the β-Si₃N₄(101̄0) surface bearing 4.5 NH₂ and 4.5 NH per nm², with 0.8 HCl per nm² adsorbed (1.32 nm² cell) was studied in HSE06//r²SCAN+rVV10, where its shift of the vacuum level from the unmodified surface (against the potential deep in the slab) equals 0.42 eV.
11.2 Cl/nm² adsorbed on the initially bare 4H-SiC (112̄0) surface (1.07 nm² cell) was studied in rev-vdW-DF2//r²SCAN+rVV10 (remark: a rebuilt layer, which a real surface needn't reach; r2SCAN+rVV10 missed its lab check on level shifts), where its shift of the vacuum level from the unmodified surface (against the potential deep in the slab) equals 0.02 eV.
Within HSE06//r²SCAN+rVV10, SiO₂(0001) (α-quartz, 9.7 F per nm²) after adsorbing 2.8 HF per nm² (1.44 nm² cell) (remark: a rebuilt layer, which a real surface needn't reach) is found to have a shift of the vacuum level from the unmodified surface (against the potential deep in the slab) of 0.01 eV.
the clean (2×2) adatom-reconstructed Si(111) surface, with rest atoms, after uptake of 5.2 I atoms/nm² (1.53 nm² cell) was studied in RPBE//r²SCAN+rVV10 (remark: a rebuilt layer, which a real surface needn't reach; r2SCAN+rVV10 missed its lab check on level shifts), where its shift of the vacuum level from the unmodified surface (against the potential deep in the slab) equals 0.20 eV.
Within rev-vdW-DF2//r²SCAN+rVV10, an originally bare rutile-type GeO₂(110) slab with 5.6 O nm⁻² removed and 2 Cl added in place of each (1.07 nm² cell) (remark: a rebuilt layer, which a real surface needn't reach; sensitive to the slab's thickness) is found to have a shift of the vacuum level from the unmodified surface (against the potential deep in the slab) of -0.71 eV.
Within r²SCAN+rVV10, GaN(101̄0) with one OH on each top Ga and one H on each top N, after 1.0 OH per nm² are replaced by F (0.99 nm² cell) is found to have a shift of the vacuum level from the unmodified surface (against the potential deep in the slab) of 0.22 eV.
Within HSE06//r²SCAN+rVV10, Ge(100)-(2×1), with one H on each dimer atom, after adsorbing 12.5 O per nm² (1.28 nm² cell) (remark: a rebuilt layer, which a real surface needn't reach; r2SCAN+rVV10 missed its lab check on level shifts) is found to have a shift of the vacuum level from the unmodified surface (against the potential deep in the slab) of 1.75 eV.
the surface formed by adsorbing HBr on bare rutile SnO₂(110) at an areal density of 0.8 nm⁻² (1.29 nm² cell) was studied in r²SCAN+rVV10 (remark: sensitive to the slab's thickness), where its shift of the vacuum level from the unmodified surface (against the potential deep in the slab) equals -0.04 eV.